Computed values

Cu2GeSTe2 [Imm2], uniaxial strain ε = +3% along [001]; r2SCAN+D3(BJ)-ATM+SOC; volume per atom: 24 Å^3/atom
2H delafossite YCuO2, uniaxial strain ε = -0.8% along [0001]; r2SCAN+D3(BJ)-ATM; volume per atom: 15 Å^3/atom
ScPd4CuGa2 [P4/mmm]; DFT-PBEsol; volume per atom: 15 Å^3/atom
WRu2Cu [P4/mmm]; mBEEF; volume per atom: 14 Å^3/atom
PbSnSeS [Pmm2], under biaxial strain of +2% in the (100) plane; AM05; volume per atom: 27 Å^3/atom
Ba2BO3Br [P-3m1]; DFT-PBEsol; volume per atom: 20 Å^3/atom
barium hafnium phosphide BaHfP2 [R-3m]; PET-OMat-S (machine-learned potential); volume per atom: 25 Å^3/atom
magnesium lead zinc selenide Mg2PbZnSe4 [I-42m]; DFT (LDA); volume per atom: 27 Å^3/atom
Ca-Hf-Au compound CaHfAu2 [P4/mmm]; PET-OMat-S (machine-learned potential); volume per atom: 22 Å^3/atom
tantalum molybdenum arsenide TaMoAs2 [Imm2]; DFT (LDA); volume per atom: 16 Å^3/atom
Zr3SSe5 [P3m1], under biaxial strain of -1% in the (0001) plane; HSE06+D3(BJ); volume per atom: 23 Å^3/atom
Nb-Mo compound Nb5Mo [Cmmm]; DFT-HSE06; volume per atom: 17 Å^3/atom